At the r²SCAN level, a N substitutional on O (N_O) in ZrHfO4 in Pc (initial O site with Hf×2, Zr×2 at ⟨d⟩ = 2.19 Å, final O site after gaining an electron with Hf×2, Zr×2 at ⟨d⟩ = 2.19 Å, spin moment 0 μB at q = +5, 1 μB at q = +4, metastable configuration for q = +4) (remark: it has rearranged away from the named sites; one charge is never the lowest (negative U); an unsure charge correction; a lower structure may be missing; from an extrapolated curve; such values missed their lab check) shows a relaxation energy in charge state +5, from the equilibrium geometry of charge state +4 of 1.13 eV and a relaxation energy in charge state +4, from the equilibrium geometry of charge state +5 of 4.61 eV.
According to r2SCAN+rVV10, an unsupported r-HfO2(111) film (R3, 5 cation layers) (Miller indices referred to the 5.1 × 5.1 × 5.1 Å cell, 1 HF per face per 44 Å² surface cell, face labels follow the polarization of the film as cut) (remark: not checked against measurements; the film left that phase as it relaxed, and what it became depends on the search) has a surface excess energy per unit area relative to the parent crystal and gaseous HF at 0 K, averaged over both sides of 0.411 J/m^2 and a ΔE vs. bulk m-phase (P21/c) and free HF at 0 K of 302.0 meV per cation.
At the HSE06 on r2SCAN geometries level, an O atom (neighbours In at 2.02 Å (which has 4 O), In at 2.07 Å (5 O), In at 2.19 Å (5 O); 2.58 Å from the defect) at an O vacancy (charge +2; the missing O was bonded to 4 In; nearest metals In at 2.3 Å, In at 2.5 Å, In at 2.6 Å, In at 2.9 Å and In at 3.2 Å) in amorphous oxide with a metal composition of In:Ga:Zn = 3:2:1 (remark: such values missed their lab check; a learned potential made the glass) shows a ¹⁷O quadrupolar coupling constant C_Q of 6.38 MHz and an electric-field-gradient (EFG) asymmetry η of 0.35.
At the r²SCAN level, an added fluorine atom in amorphous Hf41Si11N48 (in one cell, at the highest saddle of the easiest endless path, with nearby atoms Si 1.79, Hf 2.09, N 2.66 Å away) (remark: a learned potential made the glass; no mode is imaginary here, as the unstable one also moves the host) shows a F vibrational frequency (frozen host, lowest of three modes) of 80 1/cm, a median of the three fluorine vibration frequencies in the frozen-host approximation of 219 1/cm and a vibrational frequency ν_max of F (highest of 3 modes, fixed host) of 430 1/cm.
At the LDA level, a parallel heterobilayer of MgBr2 on HfSe2 in the AbC CaB stacking (stacking written from the bottom layer up, anion sites capitalized, lattice mismatch fully accommodated by strain) (remark: not checked against measurements) shows a relative energy with respect to AbC AbC stacking of 54.51 meV per unit cell, an interlayer gap Δz between the interfacial atomic planes of 3.678 Å and a potential step (top vacuum minus bottom vacuum) of 125.4 mV.
According to r²SCAN, RhAl (CsCl prototype), Σ3 (111)[1-10] symmetric tilt grain boundary, Ge on Al site (energetically preferred site, 0.61 nm² of boundary area per solute atom) has a distance from the Ge solute to the nearest Al atom of 2.42 Å, a distance from the Ge solute to the nearest Rh atom of 2.48 Å and a V_Vor(Ge solute) of 13.6 Å^3.
According to BEEF-vdW on rescaled rev-vdW-DF2 geometries, H diffusion into the Si-terminated TaSi2(10-12) surface (9.8 H/nm² (10/cell), weakest-bound adatom, surface → subsurface (≤ 2.15 Å deep), most stable site of each, rest on the surface) (remark: not checked against measurements; metastable, as a structure with another adatom moved lies lower) has an overall electronic energy barrier (w/o ZPVE) of 1.22 eV.
At the DD-r2SCAN level, an Ag substitutional on Ga (Ag_Ga) in ZB GaAs (ground-state structure at each charge state q) shows a relaxation volume of the defect with charge -1, electron chemical potential at the VBM of 5.7 Å^3, a relaxation volume for q = -1, EF at the CBM of -12.5 Å^3, a change in formation energy per unit tensile biaxial strain in the (001) plane for charge state -1 with the Fermi level at the valence band maximum of -31 meV/%, a strain derivative of the defect formation energy for uniaxial stress along [110] (tensile strain positive), charge state -1, EF at the VBM, minimum over defect orientations of -39 meV/% and a formation energy change per unit tensile strain under [110] uniaxial stress, highest value over orientations, q = -1, EF at the valence band maximum of 9 meV/%.
At the r2SCAN+rVV10 level, ZnEt2 adsorbed on bare anatase TiO2(001) (undissociated, 0.78 molecules/nm²) (remark: the real surface's reconstruction is left out; the surface is metastable, as it has a lower form; at best metastable, as a reacted form is lower in r2SCAN+rVV10; a bond of the surface opens) shows a d_min(C_ads-Ti_surf) of 2.27 Å, a d_min(H_ads-Ti_surf) of 2.14 Å, a d_min(Zn_ads-O_surf) of 1.93 Å, a largest change in Zn-C bond length on adsorption of 0.218 Å and a largest change in C-H bond length on adsorption of 0.012 Å.
At the r2SCAN molecular dynamics level, one impact of a neutral 5 eV H atom on GaN(0001) carrying 3 Cl per 4 outermost Ga (normally incident, aim offset 0.1 Å from the highest Ga atom, line passing Cl (1.8 Å above the top) at 1.78 Å and Cl (1.8 Å above the top) at 1.85 Å, slab 0 K, depth origin at the host's highest atom, increasing downward, negative above) (remark: one trajectory, not a mean) shows a potential energy change at 11.8 fs of 4.40 eV, a potential energy change at 14.4 fs of -0.05 eV, a potential energy change at 18.7 fs of 0.15 eV, a potential energy change at 20.9 fs of 0.08 eV, a potential energy change at 23 fs of 0.03 eV and a potential energy change at 27.2 fs of 0.05 eV.
According to GGA-PBEsol, wurtzite AlN with Mg on 12.5% of the cation sites and Zr on 12.5% of the cation sites, with the dopants confined to every second basal plane (stress-free, Al36Mg6Zr6N48 cell, uniform polarization reversal through the layered hexagonal structure) (remark: not checked against measurements) has a polarization switching barrier of 119.8 meV per formula unit, an E_reversed − E_initial (dopants fixed in place) of 0.0 meV per formula unit and a spontaneous polarization Ps (half the switched charge along c) of 121.5 μC/cm2.
At the HSE level, O-deficient site (V_O) with 2 H added, close to the a-ZrO2/a-Al2O3 interface (depth in a-Al2O3 = 0.1 Å, relative to interface 1) (remark: one site in one model; this method missed its lab check) shows an isotropic Zr-91 hyperfine coupling constant of the atom with the largest spin density, charge state +1 of 47.9 MHz.
At the ωB97M-V/SMD//B3LYP-D4 level, the H2O2/HF(aq) oxidation of SiF3-H (Si-H bond) (stepwise oxidation mechanism, with 3 additional explicit waters, etchant as a preformed complex at 1 M) (remark: this method missed its lab check) shows a largest free energy barrier at 25 °C measured from the reactants or any preceding minimum of 80.2 kJ mol⁻¹ and a log10 of the pseudo-first-order Eyring rate constant per bond in s⁻¹ at 25 °C and 1 mol/L preassociated etchant of -1.3.
At the rev-vdW-DF2 on r2SCAN+rVV10 geometries level, the reaction Si-O + H2S → Si-SH + H-O of one molecule with one Si-O bond in amorphous silicon oxycarbide with 9% C and no H (modelled as Si42C10O64) (at one 1.67 Å bond picked as typical, with the attacked Si bonded to 3 O and 1 C, and the leaving O to 2 Si at an angle of 131° to the bond) (remark: the same calculation in r2SCAN+rVV10 missed its lab check on reaction energies; the glass is a bond-switching model) shows a ΔE_rxn (vs. free molecule + empty glass, negative = favourable) of 1.58 eV.
According to RPBE//r2SCAN+rVV10, the etch step (*Ge)(*GeF)2GeF + HF(g) → (*GeF)2GeF2 + *GeH (HF breaking the Ge-Ge back bond) on F-terminated Ge(110) (one F per surface Ge atom) (1.36 nm² surface cell) (remark: r2SCAN+rVV10 missed its lab check on barriers) has a ΔE‡ relative to the adsorbed reactants of 1.13 eV, a transition-state energy relative to the separated reactants of 1.16 eV, a back-reaction barrier of 0.92 eV and an overall energy barrier (largest rise from any state to a later one) of 1.16 eV.
At the HSE06-D3(BJ) on r2SCAN+rVV10 geometries level, a SnSSe (S-Sn-Se from the bottom) on PtSe2 bilayer with the PtSe2 layer on AbC and the SnSSe layer on CbA sites (stacking written from the bottom layer up, anion sites capitalized, lattice mismatch fully accommodated by strain) (remark: not checked against measurements; sensitive to the layer spacing, which this method didn't relax) shows a ΔE vs. AbC AcB stacking of 134.38 meV per unit cell.
According to one-shot HSE06 on r2SCAN+rVV10 orbitals and geometries, a free-standing rutile (P42/mnm) GeO2(110) slab with 4 cation layers (2×1 lateral supercell (A = 36 Å²), top and bottom surfaces each carrying 4 HF) (remark: not checked against measurements; some molecules are loosely bound and turn easily; sensitive to the arrangement of H) has an IE shift vs. bare film (from bulk Ev, avg. of both faces) of -0.05 eV.
According to PBEsol on r2SCAN+rVV10 geometries, a free-standing (100) film of body-centred-tetragonal ZnO, space group P42/mnm, 6 cation layers thick (Miller indices referred to a 5.5 × 5.5 × 3.3 Å cell, 2×1 surface cell, 2 H2O adsorbed per 36 Å² cell on each surface) (remark: not checked against measurements; sensitive to the arrangement of H) has an absolute difference in E_vac between the top and bottom surfaces of 0.00 eV.
According to r2SCAN+rVV10, SiH2I2 adsorbed on the clean Ti(0001) surface (coverage 0.84 per nm², reacted: split into SiH (on Ti), H (on Ti) and 2 × I (on Ti), 1 Si-H and 2 I-Si bonds opened) (remark: the slab's magnetism is unchecked; the slab's magnetism is probably much exaggerated) has a d_min(Si_ads-Ti_surf) of 2.47 Å, a d_min(I_ads-Ti_surf) of 2.82 Å and a d_min(H_ads-Ti_surf) of 1.96 Å.
According to HSE, P at an interstitial site (P_i) in 4H-SiC in P63mc (remark: the guest may have taken a host atom's site) has a dNN(P–C) at q = +5 of 1.75 Å.
According to TASK on r2SCAN geometries, heavily doped InGaZnO4 (R3m) in which 1.4×10²¹ boron atoms per cm³ replace 11.1% of the gallium atoms (gallium and zinc occupying different crystal layers, neutral dopant superlattice, r2SCAN cell parameters of the undoped host, site symmetry m (Cs), SOC excluded) (remark: not checked against measurements; another form is close in energy, and other methods may prefer it) has a CB velocity ratio (doped/undoped, corrected for zone folding, at the EF expected for 1 e⁻ per dopant) of 0.97, a spectral weight of the unfolded conduction band at the level corresponding to one electron per dopant of 87 %, a B character of the conduction band at the Fermi level corresponding to one electron per dopant of 0.8 % and a pre-doping CB weight on the replaced atom at EF for 1 e⁻ per dopant of 2.1 %.
At the HSE06 (partly with r2SCAN force constants) + T-matrix level, oxygen vacancies in rutile SnO2 (in the q = +2 charge state) (remark: not checked against measurements; the defect's scattering is probably a little low; a charged defect's resonance can depend on the cell's size; a lower structure may have been missed; this charge state may not be the stable one) shows a lowest resonant phonon-scattering frequency, sharp or broad, from the scattering phase shifts of 3.5 THz.
According to HSE, Ca on Al's site next to interstitial Cu in α-Al2O3 in R-3c (in its lowest form at each charge) (remark: not checked against measurements) has a relaxation volume of the defect with charge +1, electron chemical potential at the VBM of 23.5 Å^3 and a relaxation volume for q = +1, EF at the CBM of 31.7 Å^3.
At the r2SCAN+rVV10 level, a C atom (in a molecule with no bond to the surface; bonded to 2 O and C) of intact adsorbed CF3COOH on (101) surface of α-cristobalite SiO2 bearing 2.4 trimethylsiloxy and 2.4 OH groups per square nanometer (coverage 0.61 × 10¹⁴ cm⁻²) (remark: one of several forms of this termination; at best metastable, as a reacted form is lower) shows a smallest bond length d(C–O) of 1.21 Å, a longest C–O bond of 1.31 Å, a carbon–carbon bond length of 1.55 Å and a height above the topmost non-hydrogen atom of the adsorbate-free surface of -0.8 Å.
According to r²SCAN, an O atom (bonded to 1 In, 1 Ga and 2 Zn; 3.85 Å from the defect) at an O vacancy holding two H (charge +2; as one H on metal and a hydroxyl; the missing O was bonded to 4 In; nearest metals In at 2.2 Å, In at 2.2 Å, In at 2.5 Å, Zn at 3.0 Å and In at 3.1 Å) in amorphous oxide with a metal composition of In:Ga:Zn = 2:1:3 (remark: not checked against measurements; a learned potential made the glass; includes a lasting rearrangement of the glass; without the cell's charged background, about 0.2 eV higher per unit of positive charge; with the core hole its sign may differ) has an initial-state O 1s core-level binding energy shift relative to the O average in the defect-free film of -0.41 eV and a defect-induced initial-state shift in the O 1s binding energy of the same atom of 0.04 eV.
At the BEEF-vdW on rescaled rev-vdW-DF2 geometries level, F diffusion toward the bulk at the Cu(110) surface (1.8 F per nm², inward diffusion, most stable site on the surface to most stable site at 2.15–4.3 Å depth) (remark: not checked against measurements; has an imaginary mode, so a lower structure may lie near; a whole plane shifted sideways, so it may depend on the slab's size; the saddle leads to a state with a displaced host atom) shows an overall electronic energy barrier (w/o ZPVE) of 3.02 eV.
At the r²SCAN level, O at an interstitial site paired with a Sb substitutional on Si (O_i–Sb_Si) in zincblende SiGe (an ordered alloy, charge -1, Cs symmetry, local vibrational mode: the 2nd highest of 8) shows a wave number within the harmonic approximation of 542 1/cm, a vibrational wavenumber in the harmonic approximation using a cell with 64 sites and a single k point of 545 1/cm and a harmonic frequency ω with the defect oxygen atom labeled as ¹⁸O instead of ¹⁶O of 525 1/cm.
At the r²SCAN level, an H atom (neighbours Zn at 1.89 Å (which has 3 O), In at 2.12 Å (4 O), In at 2.16 Å (4 O), In at 2.17 Å (5 O); nearest O at 2.60 and 2.63 Å) at an O vacancy holding one H (charge 0; as H on metal; the missing O was bonded to 3 In and 1 Zn; nearest metals Zn at 1.8 Å, In at 1.9 Å, In at 2.3 Å, In at 2.3 Å and Ga at 3.5 Å) in amorphous InGaZnO4 (remark: a learned potential made the glass; it may ionize in a larger cell; this form is never the stable one in HSE06) shows a s-like net spin within the atom's PAW radius of 0.032 electrons.
According to G0W0@ωB97X-D3(BJ)//ωB97X-D3(BJ), gaseous Mn(EtCp) (name: (ethylcyclopentadienyl)manganese) (remark: not checked against measurements) has an EB of occupied level 7 (numbered from the HOMO, degenerate levels grouped) of 12.1 eV, an EB of occupied level 8 (numbered from the HOMO, degenerate levels grouped) of 12.2 eV, an EB of occupied level 9 (numbered from the HOMO, degenerate levels grouped) of 12.2 eV, an EB of occupied level 10 (numbered from the HOMO, degenerate levels grouped) of 12.3 eV, an EB of occupied level 11 (numbered from the HOMO, degenerate levels grouped) of 12.4 eV and an EB of occupied level 12 (numbered from the HOMO, degenerate levels grouped) of 12.8 eV.
At the HSE level, Si in place of C close to the boundary between the Al2O3 film and the 4H-SiC(0001) substrate (4H-SiC (000-1) (C face) against Al2O3, interface 2, 0.5 Å deep on the 4H-SiC side, O_1Si_3 site) (remark: one site in one model) shows a total spin moment in charge state +1 of 1 μ_B, a shortest bond length of the Si atom, to O, charge state +1 of 1.622 Å, an IAO charge on the silicon atom (q = +1) of 0.52 e and a Hirshfeld spin moment of the Si atom carrying the most spin, charge state +1 of 0.21 μ_B.
At the HSE level, the O2 interstitial in amorphous In-Ga oxide with a cation ratio of In:Ga = 1:1 (mean over sites beside voids) (remark: a learned potential made the glass; not checked against measurements; only 4 of 8 sites gave a value; it may sooner change its charge at most sites; a lower hop is often missed; one hop doesn't show how mobile it is; the sites that gave a value needn't be typical) shows a barrier height of the easiest single hop of O2 to a new site, charge state 0 of 2.60 eV.
According to RPBE//r2SCAN+rVV10, the reaction F(g) → F(surface) on F-covered Au(100) at a coverage of 17.8 F atoms/nm², starting from the clean surface (1.34 nm² surface cell) (remark: r2SCAN+rVV10 missed its lab check; a rebuilt layer, which a real surface needn't reach) has a mean ΔE_rxn from zero up to this coverage of -2.34 eV.